With DFT (r2SCAN), we obtain for gallium replacing zinc in Ti₃WZn₂ intermetallic [P4/mmm] (sublattice concentration 1/8) a lattice parameter a of 3.188 Å, a c-axis length of 9.237 Å, an average distance from the impurity site to the 14 nearest atoms of 2.926 Å and a change in average atomic volume of 0.137 %.

With DFT (r2SCAN), we obtain for a neutral cobalt antisite on the actinium site in Ac₂CoSnO₆ (actinium cobalt tin oxide) [C2/m] (30-site supercell, all Δμ = 0 relative to the elemental phases) (remark: not the ground state; doubtful) a formation energy of 7.93 eV.

With BEEF-vdW, we obtain for LaNi₂SbC [Cmcm] an average volume per atom of 17.4 Å³/atom.

Calculations on Nb₅Ru intermetallic [P4/mmm] with HISS yield a density of states N(E) averaged over approximately EF ± 0.4 eV of 0.647 states/eV per atom.

Calculations on Co₅Pt₃Ni₆ intermetallic [P3m1] with DFT (r2SCAN) yield a density of states N(E) averaged over approximately EF ± 0.4 eV of 0.999 states/eV per atom, a spin polarisation near the Fermi level of -69.91 % and a largest single-site spin moment (m_max) of 2.082 μB.

With DFT (r2SCAN), we obtain for a (110)-oriented surface of LaYInGa intermetallic [P4mm] (slab thickness = 7.8 Å) a mean NN distance of 3.151 Å, a slab thickness d between the centres of the outermost atoms of 5.814 Å and a min. internuclear distance of 3.006 Å.

Calculations on a sheet of SiSbTe₃ [R3̄] (4-layer slab) with optPBE-vdW yield a conduction band minimum below the vacuum level of 4.42 eV.

Calculations on a (101̄1)-oriented surface of alpha-quartz germanium oxide [P3₁21] (slab thickness = 13.8 Å) with HISS yield a theoretical band-gap energy of 3.03 eV. Experimentally, bulk GeO2 (hexagonal, quartz type, P3121) has a band gap of 6.6 eV.